First-principles data

Formula  Space group  Functional  Energy of formation [eV/atom]
rhombohedral IrPt  R$\bar{3}$m, #166  r2SCAN meta-GGA  0.03
tetragonal LaPd$_{8}$Ga$_{4}$  I4/mmm, #139  r2SCAN meta-GGA  -0.69
monoclinic KSO$_{2}$Cl  P2$_{1}$, #4  r2SCAN meta-GGA  -1.54
hexagonal PrPdPb  P$\bar{6}$2m, #189  r2SCAN meta-GGA  -0.81
orthorhombic SrPdO$_{3}$  Cmcm, #63  r2SCAN meta-GGA  -1.60
monoclinic Li$_{2}$AgUSe$_{4}$  P2/m, #10  r2SCAN meta-GGA  -1.15
tetragonal Pd$_{4}$AuIn$_{3}$  P4/mmm, #123  r2SCAN meta-GGA  -0.51
monoclinic Sr$_{2}$Ir$_{2}$Ge  C2/c, #15  r2SCAN meta-GGA  -0.56
monoclinic Ba$_{5}$As$_{3}$  C2/m, #12  r2SCAN+rVV10  -1.23
triclinic BaCu$_{2}$V$_{2}$O$_{8}$  P$\bar{1}$, #2  r2SCAN+U  -2.13
cubic Co$_{2}$PdS$_{4}$  Fd$\bar{3}$m, #227  r2SCAN meta-GGA  -0.47
trigonal PbAs$_{4}$Te$_{7}$  P$\bar{3}$m1, #164  r2SCAN+rVV10  -0.05